AgTeO4 (space group No. 14) | r2SCAN shifted to the HSE06 gap | computed excess of the optical onset over the energy gap 0.36 eV | photon energy at which the direct absorption coefficient reaches 10 μm⁻¹ 2.02 eV | α_dir(589 nm) 83 per μm | maximum theoretical PV efficiency for a 0.5-micrometer-thick absorber (direct absorption only) 20.9 %
RhZr2 (space group No. 139) | r2SCAN | average Bader charge of Rh -1.67 e